the aqueous cleavage of the Ge-O bond of Ge(OH)3-OH by HF with H3O⁺, 3 further explicit waters, etchant at 1 mol/L, its parts already together, an alternative to the lowest path found, associative path by LC-ωPBE-D3(BJ)/SMD//B3LYP-D4 (remark: this method missed its lab check) => ΔG‡ at 25 °C (maximum rise in G from the reactants or any prior minimum) 41.1 kJ mol⁻¹
rupture of the Si–Cl bond of the post-halogen-etch silicon model cluster Si(SiH3)3–Cl by HF(aq), extra explicit waters: 4, etchant: 1 M, mechanism: associative by ωB97M-V/SMD//B3LYP-D4 (remark: this method missed its lab check) => ΔG‡ at 25 °C (maximum rise in G from the reactants or any prior minimum) 34.2 kJ mol⁻¹, log10 of the Eyring rate constant per bond (s⁻¹) at 25 °C and 1 M etchant 6.8, log_10 of the per-bond second-order Eyring rate constant (M⁻¹ s⁻¹) at 25 °C in the dilute limit 6.8
reaction in water in which HF, acting with HCl, cleaves the Si–O bond of a Si(OSiH3)(OH)F-OSiH3 cluster used to model SiO2, 3 extra explicit H2O, [preassociated etchant] = 1 M, associative mechanism by ωB97M-V/C-PCM//B3LYP-D4 (remark: this method missed its lab check) => ΔG‡ at 25 °C (maximum rise in G from the reactants or any prior minimum) 59.0 kJ mol⁻¹, common logarithm of the transition-state theory (TST) rate per bond per second with 1 molar pre-associated etchant at 25 °C 2.5
aqueous cleavage of the Si-O bond of Si(OH)3-OB(OH)3⁻ (a cluster model of borosilicate glass) by HO2⁻ (keeping its O-O bond), 3 additional explicit water molecules, 1 M etchant, associative pathway, not the lowest path found by PBE0-D3(BJ)/SMD//B3LYP-D4 (remark: this method missed its lab check; continuum solvation is poor at so high a charge) => ΔG‡ at 25 °C (maximum rise in G from the reactants or any prior minimum) 72.4 kJ mol⁻¹
Si–O bond scission in Si(OH)2F-OSi(OH)3, a molecular model of SiO2, via acidic hydrolysis with H3O⁺ in water, 2 additional explicit water molecules, 1 M etchant, associative pathway, not the lowest path found by PBE0-D3(BJ)/SMD//B3LYP-D4 (remark: this method missed its lab check; probably too high, as the hydronium must stay beside the bond) => ΔG‡ at 25 °C (maximum rise in G from the reactants or any prior minimum) 80.0 kJ mol⁻¹
splitting of the silicon–hydrogen bond of Si(OSiH3)2(SiH3)–H (a cluster mimicking the native oxide film on silicon) by NH2O⁻ in water, 3 additional explicit water molecules, 1 M etchant, associative pathway, not the lowest path found by PBE0-D3(BJ)/SMD//B3LYP-D4 (remark: this method missed its lab check; rough, as a constrained structure stands in for a saddle) => ΔG‡ at 25 °C (maximum rise in G from the reactants or any prior minimum) 54.6 kJ mol⁻¹
the aqueous cleavage of the Si-N bond of Si(CH3)3-NHSiH3 (a cluster model of SiCN) by water (helped by NH3), 3 further explicit waters, etchant at 1 mol/L, associative path by ωB97M-V/C-PCM//B3LYP-D4 (remark: this method missed its lab check; ωB97M-V's Si-N barriers are far below those from measured etch rates) => ΔG‡ at 25 °C (maximum rise in G from the reactants or any prior minimum) 127.2 kJ mol⁻¹, log10 of the Eyring rate constant per bond (s⁻¹) at 25 °C and 1 M etchant -9.5
wet-etch step in which H3PO4 and H3O⁺ in water jointly break the Si-O bond of the SiO2 cluster model Si(OSiH3)2(OH)-OSiH3, associative alternative to the most favorable pathway found, 1 M etchant as a preformed complex, 3 added explicit waters by r2SCAN-D4/SMD//B3LYP-D4 (remark: this method missed its lab check) => ΔG‡ at 25 °C (maximum rise in G from the reactants or any prior minimum) 79.9 kJ mol⁻¹
H3PO4-mediated Si–N bond cleavage in the Si(NH2)3-NH2 cluster model of SiN_x in water, second alternative to the lowest reaction path found, via an associative mechanism, 4 extra explicit waters, c(etchant) = 1 mol/L by ωB97M-V/SMD//B3LYP-D4 (remark: this method missed its lab check; ωB97M-V's Si-N barriers are far below those from measured etch rates) => ΔG‡ at 25 °C (maximum rise in G from the reactants or any prior minimum) 49.6 kJ mol⁻¹
the aqueous oxidation of the Si-H bond of Si-H at a corner of a ten-atom cage cut from silicon and capped with H, as on a (111) face (a cluster model of silicon) by H2O2, 3 further explicit waters, etchant at 1 mol/L, an alternative to the lowest path found, one-step oxidation by r2SCAN-D4/SMD//B3LYP-D4 (remark: this method missed its lab check) => ΔG‡ at 25 °C (maximum rise in G from the reactants or any prior minimum) 112.7 kJ mol⁻¹
cleavage of the Ge-H bond in GeH(GeH3)2-H (Ge cluster model) by aqueous NH2O⁻, extra explicit waters: 3, etchant: 1 M, mechanism: associative by r2SCAN-D4/SMD//B3LYP-D4 (remark: this method missed its lab check; ωB97M-V's barriers for Ge and SiGe are far above those from measured etch rates) => ΔG‡ at 25 °C (maximum rise in G from the reactants or any prior minimum) 108.0 kJ mol⁻¹, log10 of the Eyring rate constant per bond (s⁻¹) at 25 °C and 1 M etchant -6.1
Cd–Te bond oxidation in Cd(OH)(H2O)2-TeH (CdTe cluster model) by aqueous H2O2, 3 further explicit waters, etchant at 1 mol/L, a second alternative to the lowest path found, multistep oxidation by ωB97M-V/SMD//B3LYP-D4 (remark: this method missed its lab check; rough, as a constrained structure stands in for a saddle; probably too high, as this functional overestimates saddles with a long O-O bond; the metal has fewer neighbors than in many solids, so may react far more easily than its film; the metal may hold too few waters; ωB97M-V's barriers on metals are below measured ones) => ΔG‡ at 25 °C (maximum rise in G from the reactants or any prior minimum) 108.3 kJ mol⁻¹
NH4⁺-assisted cleavage by F⁻ of the Si–Ge bond in a SiH(GeH3)2-GeH3 cluster representing SiGe in water, 3 extra explicit H2O, [preassociated etchant] = 1 M, associative mechanism by ωB97M-V/C-PCM//B3LYP-D4 (remark: this method missed its lab check; ωB97M-V's barriers for Ge and SiGe are far above those from measured etch rates) => ΔG‡ at 25 °C (maximum rise in G from the reactants or any prior minimum) 89.6 kJ mol⁻¹, common logarithm of the transition-state theory (TST) rate per bond per second with 1 molar pre-associated etchant at 25 °C -2.9
Si-C scission of SiF3-C6H5 by undissociated HF in water, modelling a low-k film before or after plasma exposure, extra explicit waters: 3, etchant: 1 M, mechanism: associative by PBE0-D3(BJ)/SMD//B3LYP-D4 (remark: this method missed its lab check) => ΔG‡ at 25 °C (maximum rise in G from the reactants or any prior minimum) 109.5 kJ mol⁻¹, log10 of the Eyring rate constant per bond (s⁻¹) at 25 °C and 1 M etchant -6.4
aqueous Si(OH)3-OSi(OH)3 + HF reaction (Si–O cleavage, SiO2 cluster model), 4 additional explicit water molecules, 1 M etchant, associative pathway, not the lowest path found by ωB97M-V/SMD//B3LYP-D4 (remark: this method missed its lab check) => ΔG‡ at 25 °C (maximum rise in G from the reactants or any prior minimum) 64.2 kJ mol⁻¹
cleavage of the Si–O bond by aqueous HF2⁻ in the Si(OH)2F-OSiH3 cluster model of SiO2, 2 additional explicit water molecules, 1 M etchant, associative pathway, not the lowest path found by PBE0-D3(BJ)/SMD//B3LYP-D4 (remark: this method missed its lab check) => ΔG‡ at 25 °C (maximum rise in G from the reactants or any prior minimum) 38.6 kJ mol⁻¹
the aqueous cleavage of the Si-O bond of Si(CH3)(OH)2-OH (a cluster model of a low-k organosilicate) by OH⁻, 3 further explicit waters, etchant at 1 mol/L, associative path by r2SCAN-D4/SMD//B3LYP-D4 (remark: this method missed its lab check) => ΔG‡ at 25 °C (maximum rise in G from the reactants or any prior minimum) 50.9 kJ mol⁻¹, log10 of the Eyring rate constant per bond (s⁻¹) at 25 °C and 1 M etchant 3.9
aqueous etching reaction in which HF acts with H3PO4 to split the Si–N bond of Si(NH2)3-NH2 (a model cluster for Si3N4), cluster + 3 explicit waters, 1 mol dm⁻³ etchant as a preassociated complex, alternative path no. 2, associative by ωB97M-V/C-PCM//B3LYP-D4 (remark: this method missed its lab check; rough, as a constrained structure stands in for a saddle; ωB97M-V's Si-N barriers are far below those from measured etch rates) => ΔG‡ at 25 °C (maximum rise in G from the reactants or any prior minimum) 39.8 kJ mol⁻¹
aqueous reaction of H3PO4 with WO2(OH)-NHWO2OH (a model cluster for the oxidised surface of tungsten nitride) that breaks the W–N bond, explicit solvation by 3 extra H2O, etchant conc. 1 M, alternate mechanism to the lowest found, via initial addition of the new ligand to the metal by r2SCAN-D4/SMD//B3LYP-D4 (remark: this method missed its lab check; the metal has fewer neighbors than in many solids, so may react far more easily than its film; the metal may hold too few waters; ωB97M-V's barriers on metals are below measured ones; forms with a further bridge, which can be much lower, were left out) => ΔG‡ at 25 °C (maximum rise in G from the reactants or any prior minimum) 29.3 kJ mol⁻¹
NH3-assisted hydrolysis of the Ge–H bond in GeH3-H in aqueous solution, 1 M etchant, +3 explicit H2O, direct reaction, no adduct formed by r2SCAN-D4/SMD//B3LYP-D4 (remark: this method missed its lab check; ωB97M-V's barriers for Ge and SiGe are far above those from measured etch rates) => ΔG‡ at 25 °C (maximum rise in G from the reactants or any prior minimum) 127.7 kJ mol⁻¹, log10 of the Eyring rate constant per bond (s⁻¹) at 25 °C and 1 M etchant -9.6
aqueous HCl etching of the Hf–O bond of Hf(OH)3-OTi(OH)3 (cluster model of doped/mixed HfO2), 3 additional explicit water molecules, 1 M preassociated etchant, incoming ligand binds to the metal first by ωB97M-V/SMD//B3LYP-D4 (remark: this method missed its lab check; the metal has fewer neighbors than in many solids, so may react far more easily than its film; the metal may hold too few waters; ωB97M-V's barriers on metals are below measured ones; forms with a further bridge, which can be much lower, were left out) => ΔG‡ at 25 °C (maximum rise in G from the reactants or any prior minimum) 64.8 kJ mol⁻¹, common logarithm of the transition-state theory (TST) rate per bond per second with 1 molar pre-associated etchant at 25 °C 1.4
Si cluster model Si(SiH3)3-H undergoing Si-H oxidation by aqueous HO2⁻, oxidation by a one-step mechanism, 1 mol dm⁻³ etchant, 6 explicit water molecules added by LC-ωPBE-D3(BJ)/SMD//B3LYP-D4 (remark: this method missed its lab check) => ΔG‡ at 25 °C (maximum rise in G from the reactants or any prior minimum) 131.9 kJ mol⁻¹, log10 of the Eyring rate constant per bond (s⁻¹) at 25 °C and 1 M etchant -10.3
aqueous Ge(OH)3-OSiH3 + H3PO4 reaction (Ge–O cleavage, SiGe oxide cluster model), 1 extra explicit H2O, 1 M etchant, associative mechanism by r2SCAN-D4/SMD//B3LYP-D4 (remark: this method missed its lab check) => ΔG‡ at 25 °C (maximum rise in G from the reactants or any prior minimum) 34.8 kJ mol⁻¹, log10 of the Eyring rate constant per bond (s⁻¹) at 25 °C and 1 M etchant 6.7
Sc–O bond scission in Sc(OH)F(H2O)-OSc(OH)2(H2O), a molecular model of Sc2O3, via acidic hydrolysis with H3O⁺ in water, hydrolysis reaction, 3 additional explicit waters, etchant concentration 1 mol/L by PBE0-D3(BJ)/SMD//B3LYP-D4 (remark: this method missed its lab check; the metal has fewer neighbors than in many solids, so may react far more easily than its film; the metal may hold too few waters; ωB97M-V's barriers on metals are below measured ones; forms with a further bridge, which can be much lower, were left out) => ΔG‡ at 25 °C (maximum rise in G from the reactants or any prior minimum) 38.5 kJ mol⁻¹, log10 of the Eyring rate constant per bond (s⁻¹) at 25 °C and 1 M etchant 6.0